Crystal	Space group	Case	experimental value	Theory	Remark	Result
ordered W₀.₇₅Mo₀.₂₅S₂	Imm2	-	-	LDA	doubtful	electron effective mass m* 0.52 m₀
Ta₂WMoN₄	Cm	(010) face, 7.6-Å-thick slab	-	PBEsol	-	mean nearest-neighbor separation 1.988 Å; slab thickness between the outermost nuclei 6.766 Å; shortest interatomic distance d_min 1.925 Å
tantalum(V) oxide (Ta₂O₅)	Cmmm	(010) face, 6.6-Å-thick slab	-	r2SCAN	-	valence band maximum below the vacuum level 5.88 eV
indium(II) sulfide (InS)	P6₃/mmc	two-dimensional crystal, N = 3 layers	-	PBEsol+D3	-	valence band maximum below the vacuum level 5.97 eV
ilmenite-type lithium metatantalate	-	(112̄0) face, 5.3-Å-thick slab	bulk LiTaO3 (R3c): band gap = 4.7 eV	HSE06@PBE	-	calculated band-gap energy 5.83 eV
ZrGe₂Si₃N₈	Pm	neutral V_N (site 7 of 8), relative to the pure elements, supercell of 42 atoms	-	MACE-MPA-0 (machine-learned potential)	-	formation energy 2.59 eV
cubic palladium diselenide	-	-	PdSe2 (distorted pyrite-type orthorhombic, Pbca): density = 6.77 g/cm³	PBE	-	cell parameter a 6.268 Å; crystallographic density Dx 7.130 g/cm3; mean nearest-neighbor separation 2.500 Å; shortest interatomic distance d_min 2.436 Å
stannic oxide (SnO₂)	Pbca	(010) face, 9.7-Å-thick slab	-	PBEsol	-	mean nearest-neighbor separation 2.009 Å; slab thickness between the outermost nuclei 9.375 Å; shortest interatomic distance d_min 1.969 Å